Formula & Symmetry & System & Method & Remark & Mean distance from the Al site to its first shell of neighbours [Å] \\
\hline
Al$_5$BN$_3$P$_3$ & Cm, No. 8 & - & DFT (PBEsol) & - & 2.117 \\
Al$_3$NAsSb & P3m1, No. 156 & at the lattice parameters of Ga$_3$NAsSb & DFT (PBEsol) & doubtful: the result may have an error that comes from the set-up or the analysis & 2.384 \\
Al$_4$Ni$_3$Pt & Pm, No. 6 & - & DFT (PBEsol) & - & 2.528 \\
Al$_8$P$_3$NAs$_4$ & R3m, No. 160 & - & DFT (PBEsol) & doubtful: the result may have an error that comes from the set-up or the analysis & 2.305 \\